Simulation summary

HSE run on single water molecule incorporated molecularly or as two hydroxyl groups in amorphous indium gallium zinc oxide (In:Ga:Zn = 2:1:1), at a site beside a void where it rests at charge 0 as two hydroxyls, with O bonded to Ga at 1.99 Å, In at 2.17 Å, In at 2.49 Å, and O bonded to In at 2.04 Å, In at 2.15 Å, Fermi level at the conduction band minimum, against water vapour (remark: a learned potential made the glass; not checked against measurements, and a related check on crystals missed; without dispersion; one site in one model) finished: defect formation energy E^f[X^q] for q = 0 = -1.42 eV
HSE run on H_O in a-InGaZnO₄ (cooling rate 3 K/ps), mean over sites, Fermi level at the conduction band minimum, against ½O2 and ½H2 (remark: a learned potential made the glass; not checked against measurements) finished: defect formation energy E^f[X^q] for q = +1 = 3.13 eV
r²SCAN+rVV10//rev-vdW-DF2 run on Mo(NH₃)(CO) adsorbed on the Mo/N-terminated (001) surface of β-Mo₂N (remark: the same calculation in rev-vdW-DF2 missed its lab check) finished: energy of formation from Mo(s), CH₄(g), H₂O(g), NH₃(g) and H₂(g) = 1.31 eV
r²SCAN+rVV10//rev-vdW-DF2 run on SiCl₂I* on Si-terminated HfSi(210) (cell axes b < c < a) (remark: the same calculation in rev-vdW-DF2 missed its lab check) finished: E_form using HCl, SiH₄, HI and H₂ gases as references = -4.47 eV
HISS run on In-on-Al substitutional defect near the amorphous Al₂O₃/amorphous InGaZnO₄ heterointerface, 0.2 Å into the amorphous InGaZnO4 from interface 1, at a site bonded to 5 O, Fermi level at the VBM of amorphous InGaZnO4, against tetragonal In and fcc Al (remark: one site in one model; a hybrid's energy for a metal is a doubtful reference; not checked against measurements) finished: E^f (q = +2) = 1.28 eV, E^f (q = +1) = 3.65 eV, E^f (q = 0) = 4.97 eV
optB88-vdW//rev-vdW-DF2 run on Al(C₂H₅) surface species on a RuAl(100) slab with aluminum termination (remark: the same calculation in rev-vdW-DF2 missed its lab check) finished: formation energy with Al(s), CH₄(g) and H₂(g) as reference states = 1.65 eV
DD-PBE0 run on H_O in a-InGaO (In:Ga = 3:1), mean over sites, Fermi level at the conduction band minimum, against ½O2 and ½H2 (remark: a learned potential made the glass; not checked against measurements) finished: defect formation energy E^f[X^q] for q = +1 = 3.24 eV
optB88-vdW//rev-vdW-DF2 run on SiH₃SiH–MoSi₂(110) adsorption system (tetragonal substrate, molybdenum/silicon surface termination) (remark: the same calculation in rev-vdW-DF2 missed its lab check) finished: formation energy relative to SiH₄(g) and H₂(g) = -1.62 eV
optB88-vdW//rev-vdW-DF2 run on NH₂NH on N/Ti-terminated TiN(100) (remark: the same calculation in rev-vdW-DF2 missed its lab check) finished: formation energy relative to NH₃(g) and H₂(g) = 0.82 eV
HSE06 (relaxed in HSE06) run on F dopant at the O site of amorphous In-Zn-O with cation ratio In:Zn = 1:5, at an O site originally bonded to Zn at 1.93 Å, Zn at 1.99 Å, Zn at 2.04 Å, Zn at 2.07 Å, Fermi level at the conduction band minimum, against ½F2 and ½O2 (remark: a learned potential made the glass; not checked against measurements; one site in one model; in a larger cell the conduction band may take its electrons) finished: defect formation energy E^f[X^q] for q = -1 = 0.95 eV
rev-vdW-DF2 run on NH2NH adsorbed on Mo(110) precovered with 5.3 Br per nm², 1.12 nm² cell (remark: this method missed its lab check on clean surfaces; the layer rearranges into a higher form than its reference, and a lower one may exist) finished: formation energy relative to NH₃(g) and H₂(g) = 0.13 eV, coverage-induced change in adsorption energy from the clean surface (positive if weaker) = 0.52 eV
RPBE//rev-vdW-DF2 run on CHNH on the Si-terminated IrSi(011) surface (axes b < a < c) (remark: the same calculation in rev-vdW-DF2 missed its lab check) finished: formation energy taking CH₄(g), NH₃(g) and H₂(g) as reference states = 1.55 eV
rev-vdW-DF2 run on BOC(CH₃)(CHC(CH₃)(O)) surface species on Ru(101̄1) (remark: this method missed its lab check) finished: E_form using BH₃, H₂O, CH₄ and H₂ gases as references = 0.84 eV
optB88-vdW//rev-vdW-DF2 run on surface-bound Rh(CF₃C(O)CC(CF₃)O)(CO)₂ on rhodium (211) (remark: the same calculation in rev-vdW-DF2 missed its lab check) finished: energy of formation from Rh(s), CH₄(g), H₂O(g), HF(g) and H₂(g) = 10.09 eV
r²SCAN+rVV10//rev-vdW-DF2 run on cyclo-CCHCHCHCH adsorbed on the Al/Rh-terminated RhAl(110) surface (remark: the same calculation in rev-vdW-DF2 missed its lab check) finished: formation energy relative to CH₄(g) and H₂(g) = 6.56 eV
optB88-vdW//rev-vdW-DF2 run on cyclo[C(CCH3)CCHCHCH] adsorbed on Si-terminated CoSi2(111) (remark: the same calculation in rev-vdW-DF2 missed its lab check) finished: formation energy relative to CH₄(g) and H₂(g) = 7.65 eV
rev-vdW-DF2 run on SiI₂CH₃ surface species on a Mo₃Si(110) slab with silicon termination (remark: this method missed its lab check) finished: E_form using CH₄, SiH₄, HI and H₂ gases as references = -3.25 eV
optB88-vdW//rev-vdW-DF2 run on Ir(CO)₂(ads) on Ir(211) (remark: the same calculation in rev-vdW-DF2 missed its lab check) finished: formation energy relative to Ir(s), CH₄(g), H₂O(g) and H₂(g) = 1.34 eV
HSE06 (relaxed in HSE06) run on interstitial molecular O₂ in amorphous In-Ga-Zn-O with In:Ga:Zn of 1:3:2, at a site beside a void where it rests at charge 0 as a triplet O2 molecule, with O bonded to no metal, and O bonded to no metal, Fermi level at the conduction band minimum, against O2 gas (remark: a learned potential made the glass; not checked against measurements, and a related check on crystals missed; without dispersion; one site in one model) finished: defect formation energy E^f[X^q] for q = 0 = 0.79 eV, defect formation energy E^f[X^q] for q = -1 = 0.31 eV, defect formation energy E^f[X^q] for q = -2 = -0.19 eV
DD-PBE0 run on F_O defect in a-In-Ga-Zn-O with a cation ratio of In:Ga:Zn = 1:4:1, at an O site originally bonded to Ga at 1.90 Å, Ga at 1.90 Å, Ga at 1.92 Å, Fermi level at the conduction band minimum, against ½F2 and ½O2 (remark: a learned potential made the glass; not checked against measurements; one site in one model; may include the glass's own relaxation) finished: defect formation energy E^f[X^q] for q = +1 = 0.49 eV
r²SCAN+rVV10//rev-vdW-DF2 run on CHCHCHCHCHO(ads) on Cu(111) (remark: the same calculation in rev-vdW-DF2 missed its lab check) finished: formation energy taking CH₄(g), H₂O(g) and H₂(g) as reference states = 6.91 eV
HSE06 (relaxed in HSE06) run on interstitial O in a non-crystalline In-Ga-Zn mixed oxide (In:Ga:Zn = 2:1:3 by moles of metal), at a site where it rests at charge 0 as a peroxide ion, with O bonded to Zn at 1.99 Å, Zn at 2.01 Å, Zn at 2.41 Å, and O bonded to Zn at 2.05 Å, Zn at 2.18 Å, In at 2.27 Å, Fermi level at the conduction band minimum, against ½O2 (remark: a learned potential made the glass; not checked against measurements, and a related check on crystals missed; one site in one model) finished: defect formation energy E^f[X^q] for q = -1 = 0.56 eV
HSE run on Si-on-Hf substitutional defect near the amorphous HfO₂/amorphous InGaZnO₄ heterointerface, 2.5 Å into the amorphous HfO2 from interface 2, at a site bonded to 6 O, Fermi level at the VBM of amorphous InGaZnO4, against Si and hcp Hf (remark: one site in one model; includes a wider rearrangement of the stack; a hybrid's energy for a metal is a doubtful reference; not checked against measurements) finished: E^f (q = +2) = -0.65 eV, E^f (q = +1) = 1.36 eV, E^f (q = 0) = 2.25 eV
optB88-vdW//rev-vdW-DF2 run on TiCp adsorbed on Si-terminated C49-TiSi2(021) (axes a < c < b) (remark: the same calculation in rev-vdW-DF2 missed its lab check) finished: formation energy with Ti(s), CH₄(g) and H₂(g) as reference states = 2.84 eV
HISS run on F dopant at the O site of amorphous In-Zn-O with cation ratio In:Zn = 1:3, at an O site originally bonded to Zn at 1.96 Å, Zn at 1.96 Å, Zn at 1.99 Å, In at 2.18 Å, Fermi level at the conduction band minimum, against ½F2 and ½O2 (remark: a learned potential made the glass; not checked against measurements; one site in one model; may include the glass's own relaxation) finished: defect formation energy E^f[X^q] for q = +1 = -0.88 eV, defect formation energy E^f[X^q] for q = -1 = 1.78 eV
r²SCAN run on an interstitial O2 molecule in amorphous In-Zn oxide (In:Zn = 5:1), at a site beside a void where it rests at charge 0 as a triplet O2 molecule, with O bonded to In at 2.37 Å, In at 2.44 Å, and O bonded to no metal, Fermi level at the conduction band minimum, against O2 gas (remark: a learned potential made the glass; not checked against measurements, and a related check on crystals missed; without dispersion; one site in one model; in a larger cell the conduction band may take its electrons; includes a lasting rearrangement of the glass) finished: defect formation energy E^f[X^q] for q = -1 = 0.61 eV
r²SCAN+rVV10//rev-vdW-DF2 run on CHNH* on the Ni-terminated δ-Ni₂Si(100) surface (axes b < a < c) (remark: the same calculation in rev-vdW-DF2 missed its lab check) finished: formation energy taking CH₄(g), NH₃(g) and H₂(g) as reference states = 1.32 eV
HSE run on O vacancy near the interface in HfO₂/SiO₂/Si(110), 3.5 Å into the amorphous HfO2 from interface 2, the first interface of SiO2 with HfO2, at a site bonded to 3 Hf, Fermi level at the VBM of Si, against O2 molecules (remark: one site in one model; the defect moves or rebonds away from this site; a lower structure may be missing; not checked against measurements) finished: E^f (q = +2) = 3.08 eV
HSE run on oxygen vacancy (V_O) close to the interface between amorphous HfO₂ and amorphous Al₂O₃, 5.2 Å into the amorphous HfO2 from interface 2, at a site bonded to 4 Hf, Fermi level at the VBM of amorphous HfO2, against O2 molecules (remark: one site in one model; a lower structure may be missing; not checked against measurements) finished: E^f (q = +2) = -1.28 eV
RPBE//rev-vdW-DF2 run on CHCHCC on Al/Co-terminated CoAl(110) (remark: the same calculation in rev-vdW-DF2 missed its lab check) finished: formation energy relative to CH₄(g) and H₂(g) = 6.08 eV
r²SCAN+rVV10//rev-vdW-DF2 run on Ta(HI)NI3 adsorbed on N-terminated ε-TaN(10-11) (remark: the same calculation in rev-vdW-DF2 missed its lab check; some starts fell apart, so it may be short-lived) finished: formation energy relative to Ta(s), HI(g), NH₃(g) and H₂(g) = -7.34 eV
RPBE//rev-vdW-DF2 run on AlH(CH₃)₂I surface species on an Al₃Ta(110) slab with aluminum termination (remark: the same calculation in rev-vdW-DF2 missed its lab check) finished: formation energy relative to Al(s), CH₄(g), HI(g) and H₂(g) = -0.45 eV